Computed values

DD-RSH-CAM gives SrS$_{3}$ [No. 41] (same cell size and shape as BaS$_{3}$) a theoretical minimum direct energy gap of 2.960 eV.

r2SCAN meta-GGA gives Ca$_{2}$SnGeSe$_{4}$ [No. 10] a unit cell dimension a of 7.237 angstrom, a b lattice parameter of 4.174 angstrom, a unit cell dimension c of 7.278 angstrom, a D$_{calc}$ of 4.702 g cm⁻³, an average nearest-neighbor distance ⟨d$_{NN}$⟩ of 2.940 angstrom and a lattice parameter β (conventional cell) of 109.3 degrees.

DFT (PBEsol) gives NaRhF6 [R-3] (-2.4% biaxial strain in the (0001) plane) a lowest optical-branch frequency at the BZ center (negative for an imaginary mode) of 67.62 cm⁻¹.

r2SCAN meta-GGA gives MgAu3In2 [P-3m1] (on the lattice of MgRh3In2) an average nearest-neighbor distance ⟨d$_{NN}$⟩ of 2.701 angstrom and a mean distance between the gold site and the 8 closest atoms of 2.742 angstrom.

DFT (PBEsol) predicts that Nb$_{2}$CoIr$_{3}$ [No. 166] has a density of states within about 0.2 eV of the Fermi energy of 1.340 states/eV per atom, a spin polarization near the Fermi level of -7.92 %, a Voigt–Reuss–Hill shear modulus of 131.7 GPa, an E$_{VRH}$ of 343.6 GPa, an elastic tensor component C$_{11}$ of 497.9 GPa and an elastic tensor component C$_{12}$ of 207.7 GPa.

HISS gives TiGaSi [Cmcm] a Debye characteristic temperature from elastic data of 585.4 K.

DFT (PBEsol) gives MgPb$_{2}$Ge$_{2}$S$_{5}$ [No. 160] (same cell size and shape as MgPb$_{2}$Sn$_{2}$S$_{5}$) a lowest optical-branch frequency at the BZ center (negative for an imaginary mode) of -79.39 cm⁻¹.

SCAN gives VSe [No. 194] (+2% strain applied along the [0001] axis) (remark: not the ground state) a largest atomic spin magnetic moment of 2.655 Bohr magnetons.

HSE06 hybrid DFT predicts that Ba$_{2}$Mg$_{3}$Al [No. 166] has a density of states within about 0.2 eV of the Fermi energy of 0.676 states/eV per atom, a Voigt–Reuss–Hill shear modulus of 15.81 GPa, an E$_{VRH}$ of 39.37 GPa, an elastic tensor component C$_{11}$ of 47.31 GPa, an elastic tensor component C$_{12}$ of 16.51 GPa and an elastic tensor component C$_{13}$ of 14.56 GPa.

r²SCAN+rVV10 predicts that Hf$_{3}$S$_{2}$SeTe$_{3}$ [No. 146] (-3% biaxial strain in (0001), no Poisson relaxation) has a theoretical bandgap energy of 0.00 eV.

WC predicts that V$_{2}$AgPd$_{5}$ [No. 139] (remark: not the ground state) has a density of states within about 0.2 eV of the Fermi energy of 1.180 states/eV per atom, a spin polarization near the Fermi level of 91.96 % and a largest atomic spin magnetic moment of 1.681 Bohr magnetons.

r²SCAN+D4 gives Ba$_{6}$In$_{4}$AsP$_{7}$ [No. 1] an electron effective mass of 0.43 m_e.